{"compound": "triclinic LiIn(IO3)4", "space_group": "No. 2", "method": "r2SCAN+rVV10", "electron effective mass parallel to the layers [m₀]": 1.2, "density of states effective mass for electrons [m₀]": 1.9, "effective density of states in the conduction band at room temperature [cm⁻³]": 6.5e+19, "energy offset of the second conduction band from the first [eV]": 0.41, "effective mass of a hole (m*h) [m₀]": 5.2, "in-plane hole effective mass [m₀]": 4.5}
{"compound": "SnHPO3", "space_group": "Cc", "method": "r2SCAN+rVV10", "electron effective mass parallel to the layers [m₀]": 1.4, "density of states effective mass for electrons [m₀]": 5.1, "effective density of states in the conduction band at room temperature [cm⁻³]": 2.9e+20, "energy offset of the second conduction band from the first [eV]": 0.00, "effective mass of a hole (m*h) [m₀]": 1.3, "in-plane hole effective mass [m₀]": 2.4}
{"compound": "monoclinic OsBr6Cl2", "space_group": "No. 14", "method": "r2SCAN+rVV10", "electron effective mass parallel to the layers [m₀]": 1.5, "density of states effective mass for electrons [m₀]": 3.5, "effective density of states in the conduction band at room temperature [cm⁻³]": 1.7e+20, "E(next same-spin CB) − E(lowest CB) [eV]": 0.10, "effective mass of a hole (m*h) [m₀]": 2.7, "in-plane hole effective mass [m₀]": 1.8}
{"compound": "RbPCl4", "space_group": "C2/m", "method": "r2SCAN+rVV10", "electron effective mass parallel to the layers [m₀]": 1.7, "density of states effective mass for electrons [m₀]": 3.1, "effective density of states in the conduction band at room temperature [cm⁻³]": 1.4e+20, "energy offset of the second conduction band from the first [eV]": 0.08, "effective mass of a hole (m*h) [m₀]": 2.7, "in-plane hole effective mass [m₀]": 1.8}
{"compound": "monoclinic CdWF6", "space_group": "No. 12", "method": "r2SCAN+U+rVV10", "electron effective mass parallel to the layers [m₀]": 14, "density of states effective mass for electrons [m₀]": 16, "effective density of states in the conduction band at room temperature [cm⁻³]": 1.6e+21, "E(next same-spin CB) − E(lowest CB) [eV]": 0.53, "spin splitting between the conduction band edges [eV]": 0.31, "effective mass of a hole (m*h) [m₀]": 11}
{"compound": "monoclinic AgCrP2Se6", "space_group": "No. 5", "method": "r2SCAN+rVV10", "electron effective mass parallel to the layers [m₀]": 2.4, "density of states effective mass for electrons [m₀]": 2.6, "effective density of states in the conduction band at room temperature [cm⁻³]": 1e+20, "E(next same-spin CB) − E(lowest CB) [eV]": 0.29, "spin splitting between the conduction band edges [eV]": 0.69, "effective mass of a hole (m*h) [m₀]": 0.87}
{"compound": "monoclinic C12H10O2PbS2", "space_group": "No. 14", "method": "r2SCAN+rVV10", "electron effective mass parallel to the layers [m₀]": 0.48, "density of states effective mass for electrons [m₀]": 1.1, "effective density of states in the conduction band at room temperature [cm⁻³]": 3e+19, "energy offset of the second conduction band from the first [eV]": 0.38, "effective mass of a hole (m*h) [m₀]": 1.6, "in-plane hole effective mass [m₀]": 1.1}
{"compound": "orthorhombic NpO2(CO3)", "space_group": "No. 44", "method": "r2SCAN+rVV10", "electron effective mass parallel to the layers [m₀]": 37, "density of states effective mass for electrons [m₀]": 28, "effective density of states in the conduction band at room temperature [cm⁻³]": 3.8e+21, "E(next same-spin CB) − E(lowest CB) [eV]": 0.28, "effective mass of a hole (m*h) [m₀]": 29, "in-plane hole effective mass [m₀]": 19}
{"compound": "triclinic C7H8O9PbS", "space_group": "No. 2", "method": "r2SCAN+rVV10", "electron effective mass parallel to the layers [m₀]": 6.1, "density of states effective mass for electrons [m₀]": 4.8, "effective density of states in the conduction band at room temperature [cm⁻³]": 2.6e+20, "energy offset of the second conduction band from the first [eV]": 0.07, "effective mass of a hole (m*h) [m₀]": 7.2, "in-plane hole effective mass [m₀]": 22}
{"compound": "monoclinic BiICl2", "space_group": "No. 12", "method": "r2SCAN+rVV10", "electron effective mass parallel to the layers [m₀]": 0.56, "density of states effective mass for electrons [m₀]": 0.84, "effective density of states in the conduction band at room temperature [cm⁻³]": 1.9e+19, "energy offset of the second conduction band from the first [eV]": 0.40, "effective mass of a hole (m*h) [m₀]": 1.6, "in-plane hole effective mass [m₀]": 1.7}
{"compound": "orthorhombic C2H5Li2NO6S", "space_group": "No. 33", "method": "r2SCAN+rVV10", "electron effective mass parallel to the layers [m₀]": 3.2, "density of states effective mass for electrons [m₀]": 6.3, "effective density of states in the conduction band at room temperature [cm⁻³]": 4e+20, "energy offset of the second conduction band from the first [eV]": 0.00, "effective mass of a hole (m*h) [m₀]": 18, "in-plane hole effective mass [m₀]": 13}
{"compound": "MnAu2F8", "space_group": "P-1", "method": "r2SCAN+U+rVV10", "electron effective mass parallel to the layers [m₀]": 2.4, "density of states effective mass for electrons [m₀]": 6.4, "effective density of states in the conduction band at room temperature [cm⁻³]": 4.1e+20, "E(next same-spin CB) − E(lowest CB) [eV]": 0.08, "effective mass of a hole (m*h) [m₀]": 12, "in-plane hole effective mass [m₀]": 7.9}
{"compound": "LiSO3Br", "space_group": "C2/m", "method": "r2SCAN+rVV10", "electron effective mass parallel to the layers [m₀]": 2.9, "density of states effective mass for electrons [m₀]": 1.6, "effective density of states in the conduction band at room temperature [cm⁻³]": 5e+19, "energy offset of the second conduction band from the first [eV]": 0.39, "effective mass of a hole (m*h) [m₀]": 2.8, "in-plane hole effective mass [m₀]": 2.1}
{"compound": "monoclinic CaSnCl4", "space_group": "No. 12", "method": "r2SCAN+rVV10", "electron effective mass parallel to the layers [m₀]": 0.69, "density of states effective mass for electrons [m₀]": 1.4, "effective density of states in the conduction band at room temperature [cm⁻³]": 4e+19, "energy offset of the second conduction band from the first [eV]": 0.99, "effective mass of a hole (m*h) [m₀]": 1.3, "in-plane hole effective mass [m₀]": 1.0}
{"compound": "orthorhombic Ag2Ti2P2S11", "space_group": "No. 62", "method": "r2SCAN+rVV10", "electron effective mass parallel to the layers [m₀]": 0.98, "density of states effective mass for electrons [m₀]": 3.2, "effective density of states in the conduction band at room temperature [cm⁻³]": 1.4e+20, "energy offset of the second conduction band from the first [eV]": 0.00, "effective mass of a hole (m*h) [m₀]": 1.3, "in-plane hole effective mass [m₀]": 0.90}
{"compound": "Sr(H2SO4)(HSO4)2", "space_group": "P-1", "method": "r2SCAN+rVV10", "electron effective mass parallel to the layers [m₀]": 0.55, "density of states effective mass for electrons [m₀]": 0.55, "effective density of states in the conduction band at room temperature [cm⁻³]": 1e+19, "energy offset of the second conduction band from the first [eV]": 1.35, "in-plane hole effective mass [m₀]": 37, "m*_DOS,h [m₀]": 18}
{"compound": "GdO(IO3)", "space_group": "Pca21", "method": "r2SCAN+rVV10", "electron effective mass parallel to the layers [m₀]": 0.66, "density of states effective mass for electrons [m₀]": 1.3, "effective density of states in the conduction band at room temperature [cm⁻³]": 3.7e+19, "E(next same-spin CB) − E(lowest CB) [eV]": 0.18, "effective mass of a hole (m*h) [m₀]": 2.5, "in-plane hole effective mass [m₀]": 1.6}
{"compound": "monoclinic In(HF2)F2", "space_group": "No. 15", "method": "r2SCAN+rVV10", "electron effective mass parallel to the layers [m₀]": 0.53, "density of states effective mass for electrons [m₀]": 0.55, "effective density of states in the conduction band at room temperature [cm⁻³]": 1e+19, "energy offset of the second conduction band from the first [eV]": 2.95, "effective mass of a hole (m*h) [m₀]": 3.6, "in-plane hole effective mass [m₀]": 2.4}
{"compound": "orthorhombic YMnInS3", "space_group": "No. 62", "method": "r2SCAN+rVV10", "electron effective mass parallel to the layers [m₀]": 1.6, "density of states effective mass for electrons [m₀]": 1.9, "effective density of states in the conduction band at room temperature [cm⁻³]": 6.4e+19, "E(next same-spin CB) − E(lowest CB) [eV]": 0.00, "effective mass of a hole (m*h) [m₀]": 1.1, "in-plane hole effective mass [m₀]": 1.3}
{"compound": "Mn2RhI6", "space_group": "C2/m", "method": "r2SCAN+U+rVV10", "electron effective mass parallel to the layers [m₀]": 4.0, "density of states effective mass for electrons [m₀]": 6.7, "effective density of states in the conduction band at room temperature [cm⁻³]": 4.3e+20, "E(next same-spin CB) − E(lowest CB) [eV]": 0.37, "effective mass of a hole (m*h) [m₀]": 1.2, "in-plane hole effective mass [m₀]": 0.79}
{"compound": "C6H12CaO12Zn", "space_group": "C2/c", "method": "r2SCAN+rVV10", "electron effective mass parallel to the layers [m₀]": 1.8, "density of states effective mass for electrons [m₀]": 1.7, "effective density of states in the conduction band at room temperature [cm⁻³]": 5.4e+19, "energy offset of the second conduction band from the first [eV]": 0.00, "effective mass of a hole (m*h) [m₀]": 15, "in-plane hole effective mass [m₀]": 12}
{"compound": "CsRb(NH2)2", "space_group": "Pm", "method": "r2SCAN+rVV10", "electron effective mass parallel to the layers [m₀]": 0.41, "density of states effective mass for electrons [m₀]": 0.40, "effective density of states in the conduction band at room temperature [cm⁻³]": 6.5e+18, "energy offset of the second conduction band from the first [eV]": 0.96, "effective mass of a hole (m*h) [m₀]": 2.5, "in-plane hole effective mass [m₀]": 1.7}
{"compound": "triclinic CoSb2O3I2", "space_group": "No. 2", "method": "r2SCAN+U+rVV10", "electron effective mass parallel to the layers [m₀]": 0.89, "density of states effective mass for electrons [m₀]": 2.2, "effective density of states in the conduction band at room temperature [cm⁻³]": 8.2e+19, "E(next same-spin CB) − E(lowest CB) [eV]": 0.22, "effective mass of a hole (m*h) [m₀]": 1.5, "in-plane hole effective mass [m₀]": 1.1}
{"compound": "monoclinic AgRhCl4", "space_group": "No. 12", "method": "r2SCAN+rVV10", "electron effective mass parallel to the layers [m₀]": 1.4, "density of states effective mass for electrons [m₀]": 6.3, "effective density of states in the conduction band at room temperature [cm⁻³]": 4e+20, "energy offset of the second conduction band from the first [eV]": 0.43, "effective mass of a hole (m*h) [m₀]": 1.6, "in-plane hole effective mass [m₀]": 1.1}